Crystal & Symmetry & System & Method & Remark & Result & experimental value \\
\hline
Ta$_{3}$Ti$_{3}$WIr$_{5}$ & #35 & - & r2SCAN & - & density of states within about 0.4 eV of the Fermi level 0.606 states/eV per atom & - \\
Ba$_{2}$FeCu$_{3}$Ga$_{10}$ & #8 & - & r2SCAN+rVV10+SOC & - & density of states within about 0.4 eV of the Fermi level 0.362 states/eV per atom & - \\
Pd12InSn2 & I4/m & on the lattice of Ag12InSn2 & PBEsol & - & density of states within about 0.4 eV of the Fermi level 0.766 states/eV per atom & - \\
WTiMo₂Te₈ & Imm2 & +1.2% [010] uniaxial strain & rev-vdW-DF2 & - & density of states within about 0.4 eV of the Fermi level 0.483 states/eV per atom; energy relative to the unstrained cell 0.326 meV/atom; uniaxial stress, positive in tension 0.394 GPa & - \\
C$_{6}$GeSi$_{5}$ & #156 & - & r2SCAN & - & density of states within about 0.4 eV of the Fermi level 0.108 states/eV per atom & - \\
Al₆NiIrRu₄ & P4mm & - & PBEsol & - & density of states within about 0.4 eV of the Fermi level 0.546 states/eV per atom & - \\
Al$_{5}$Ag & #51 & - & r2SCAN & - & density of states within about 0.4 eV of the Fermi level 0.341 states/eV per atom & - \\
BaCaIn₂Bi₄ & Imma, No. 74 & at the lattice parameters of BaCaMg₂Bi₄ & r2SCAN & doubtful & density of states within about 0.4 eV of the Fermi level 0.578 states/eV per atom & - \\
Cu$_{8}$GaGe$_{2}$ & #71 & - & r2SCAN & - & density of states within about 0.4 eV of the Fermi level 0.265 states/eV per atom; shear modulus (Hill average) 41.02 GPa; Young's modulus (Hill average) 111.4 GPa; Poisson's ratio (Hill average) 0.358; longitudinal speed of sound in a polycrystal 4.670 km/s; transverse speed of sound in a polycrystal 2.199 km/s & - \\
Ru6In5Sn & Cmmm & +2% biaxial strain in the (001) plane, other dimensions held & PBEsol & - & density of states within about 0.4 eV of the Fermi level 1.020 states/eV per atom; energy relative to the unstrained cell 15.42 meV/atom; mean in-plane stress, positive in tension 7.411 GPa & - \\
L12 FePd$_{3}$ & #221 & ↑↓↑↓ spin stacking of (111) planes & LDA & - & density of states within about 0.4 eV of the Fermi level 1.190 states/eV per atom; largest spin moment on one atom 3.285 μB & FePd3 (Pm-3m): ordered moment = 3 μB (for Fe, atomically ordered, neutron diffraction) \\
Ir$_{3}$CuAl$_{4}$ & #139 & I4/mmm chemical order, 42% hetero-pairs & HSE06 & - & density of states within about 0.4 eV of the Fermi level 0.188 states/eV per atom & - \\
C$_{8}$H$_{4}$As$_{2}$ & #14 & external pressure of 1.5 GPa & r2SCAN+D3(BJ) & doubtful: the cell isn't fully relaxed & density of states within about 0.4 eV of the Fermi level 0.027 states/eV per atom & - \\
Ir$_{2}$Sn & #62 & - & r2SCAN & - & density of states within about 0.4 eV of the Fermi level 0.495 states/eV per atom; shear modulus (Hill average) 84.04 GPa; Young's modulus (Hill average) 225.3 GPa; Poisson's ratio (Hill average) 0.341; longitudinal speed of sound in a polycrystal 4.473 km/s; transverse speed of sound in a polycrystal 2.200 km/s & - \\
Ga$_{5}$B$_{2}$P$_{4}$Sb$_{3}$ & #160 & - & LDA & - & density of states within about 0.4 eV of the Fermi level 0.088 states/eV per atom & - \\
ZrPd$_{2}$Ge$_{3}$ & #139 & - & r2SCAN & - & density of states within about 0.4 eV of the Fermi level 0.345 states/eV per atom & - \\
Ca$_{4}$Fe$_{4}$P$_{4}$CN$_{3}$ & #107 & - & LDA & - & density of states within about 0.4 eV of the Fermi level 0.436 states/eV per atom & - \\
Ag4Co3IrTe8 & R-3m & -1% biaxial strain in the (0001) plane & PBEsol & - & density of states within about 0.4 eV of the Fermi level 0.446 states/eV per atom; energy relative to the unstrained cell 1.600 meV/atom; mean in-plane stress, positive in tension -1.012 GPa & - \\
Ta$_{3}$Nb$_{4}$Fe & #123 & FM spin arrangement & PBEsol & - & density of states within about 0.4 eV of the Fermi level 1.065 states/eV per atom; spin polarisation near the Fermi level 2.82 %; largest spin moment on one atom 1.012 μB & - \\
Co6NiTa2Si2 & P3m1 & - & vdW-DF-C09 & - & density of states within about 0.4 eV of the Fermi level 0.919 states/eV per atom & - \\
CaScMn$_{2}$Ge$_{2}$ & #164 & parallel magnetic moments & AM05 & - & density of states within about 0.4 eV of the Fermi level 0.878 states/eV per atom; spin polarisation near the Fermi level -50.06 %; largest spin moment on one atom 2.955 μB & - \\
NbFeIrNi & #47 & uud state & MS0 & - & density of states within about 0.4 eV of the Fermi level 0.545 states/eV per atom; spin polarisation near the Fermi level -7.95 %; largest spin moment on one atom 1.668 μB; energy relative to the parallel start 35.60 meV per Fe atom & - \\
Ru$_{4}$PtNi & #6 & - & r2SCAN+rVV10 & - & density of states within about 0.4 eV of the Fermi level 1.128 states/eV per atom & - \\
Ba$_{3}$Cu$_{6}$SiGe$_{2}$ & #12 & C2/m chemical order, 67% hetero-pairs & PBEsol & - & density of states within about 0.4 eV of the Fermi level 0.453 states/eV per atom & - \\